Simulation summary

1. rutile TiO$_{2}$ with 1 Ti replaced by Nd and 1 interstitial hydrogen in a supercell of 8 formula units, space group P1, lowest-energy configuration sampled, fully relaxed at zero pressure, a ≤ b in the parent rutile frame: DFT (PBEsol) (remark: the same calculation in PBEsol on the r2SCAN+rVV10 structure missed its lab check; the rutile cell is partly reconstructed) optical permittivity along a 5.74, optical permittivity along b 5.70, optical permittivity along c 6.55
2. the reaction TiCl4* + SiI3* → TiCl3* + SiClI3* on Si-terminated TiSi(210) (axes b < c < a): RPBE//rev-vdW-DF2 (remark: an adsorbate has partly split; close to its periodic image, so may depend on the cell's size; only an estimate, as no saddle converged) activation barrier from the separately adsorbed reactants 1.60 eV